DFT results

RuV₁₁ (space group Immm, #71), (001) surface, 18.7-Å-thick slab by SOGGA (remark: doubtful: it includes the strain energy of another functional's geometry) -> surface energy σ 3.01 J/m^2
AsBiSe (space group Pnma, #62), (110) surface, 7.0-Å-thick slab by mBEEF -> ionisation energy 5.01 eV
Sc2ZrS3 (space group P63/mmc), Ti substituting for Zr, 1 in 6 by DFT (r2SCAN) -> ΔE_sub 0.79 eV
CdMgSTe (space group R3m, #160), (112̄0) surface, 8.6-Å-thick slab by hybrid DFT (HSE06) -> ionisation energy 6.01 eV
B₆Yb (space group Pm3̄m, #221) by DFT (r2SCAN) -> a 4.110 angstrom, volumetric mass density 5.692 g/cm3, nearest-neighbor distance averaged over all atoms 1.849 angstrom, closest atom–atom distance 1.653 angstrom; vs experiment: a = 4.13 Å (D2_1 (CaB6 type)), density 5.556 g/cm³ (300 K, X-ray)
CoSY₂ (space group P2₁/m, #11) by PBEsol+DMFT -> max. long-lived d moment (PM state) 0.318 μ_B, highest instantaneous on-site magnetic moment of the d electrons 1.477 μ_B, quasiparticle mass enhancement 1.409
AgAs₂Rb₅ (space group R3̄m, #166) by hybrid DFT (HSE06) -> formation energy per atom -0.35 eV atom⁻¹
BaF₆Si (space group Fm3̄m, #225), (110) surface, 6.0-Å-thick slab by hybrid DFT (HSE06) -> calculated band gap 7.47 eV
cooperite (PtS), Ca_{Pt}, sublattice concentration 1/16 by hybrid DFT (HSE06) -> ΔE_sub -1.94 eV
NTi₃Zn (space group P6₃/mmc, #194) by DFT (PBEsol) -> formation energy per atom -0.91 eV atom⁻¹
CaMg₆Y₂ (space group P6/mmm, #191), (112̄0) surface, 13.5-Å-thick slab by DFT (r2SCAN) -> near-Fermi-level density of states (DOS, window half-width ≈ 0.2 eV) 1.026 states/eV per atom
Au₃In (space group Fm3̄m, #225) by DFT (PBEsol) (remark: doubtful: the cell and its end members may not have kept one structure) -> enthalpy of mixing ΔH_mix with respect to pure Im3̄m gold and Im3̄m indium -119.0 meV/atom
HfN₂Zr (space group P6̄m2, #187), Ta_{Hf}, 12.5% Ta doping by DFT (PBEsol) -> near-Fermi-level density of states (DOS, window half-width ≈ 0.4 eV) 0.260 states/eV per atom
Mg14InGa (space group P4/mmm), Pb substituting for Ga, 1 in 4 by BEEF-vdW (remark: doubtful: it includes the strain energy of another functional's geometry) -> ΔE_sub 0.19 eV
AgBaGa₃ (space group I4mm, #107), neutral Vac_{Ba}, relative to the pure elements, supercell of 25 atoms by r²SCAN+D4+SOC (remark: doubtful) -> E_f 3.67 eV
Cu₄Mg₅Pd (space group P4/mmm, #123) by DFT (PBEsol) -> compression modulus 81 GPa
Br₂Mn (space group P6₃mc, #186), nanosheet, 2-layer by r²SCAN+rVV10 -> total magnetic moment per atom 1.67 Bohr magnetons per atom
PbSn2S2Se (space group Cmc21), (110) surface, 11.3 Å film by DFT (r2SCAN) (remark: doubtful: the cell's symmetry or starting geometry may have kept it from a lower structure) -> calculated direct band gap 1.665 eV
Ge₂Sn (space group I4₁/amd, #141), As_{Sn}, sublattice concentration 1/10 by N12 -> near-Fermi-level density of states (DOS, window half-width ≈ 0.4 eV) 0.149 states/eV per atom
tetragonal O₃SrTi (space group I4/mcm, #140), Sc_{Ti}, sublattice concentration 1/8 by DFT (r2SCAN) -> a 5.563 angstrom, lattice parameter c 7.889 angstrom, ⟨dNN⟩ (dopant site, 6-fold coordination) 2.058 angstrom, relative change in volume per atom 1.934 %
HfNiY (space group P4/nmm, #129), neutral Vac_{Y}, simulation box of 24 atoms by DFT (PBEsol) -> near-Fermi-level density of states (DOS, window half-width ≈ 0.4 eV) 0.936 states/eV per atom
Au₄In₃Sb (space group I4/mmm, #139) by HSEsol (remark: doubtful) -> near-Fermi-level density of states (DOS, window half-width ≈ 0.4 eV) 0.298 states/eV per atom
Al₃AuPt₂Zr₃ (space group P31m, #157), neutral Au_{Al}, relative to the pure elements, supercell of 54 atoms by PET-OMAD-S (machine-learned potential) -> E_f 0.41 eV
AlMgSbTe (space group Cm, #8) by PET-OMat-S+D3(BJ) (machine-learned potential) -> polycrystalline shear modulus in the Voigt-Reuss-Hill approximation 18.08 GPa, E_VRH 47.75 GPa, ν_VRH 0.321, speed of sound (longitudinal, polycrystalline) 4.121 km/s, speed of sound (shear waves, polycrystal) 2.117 km/s, Debye temperature from elastic constants 224.8 K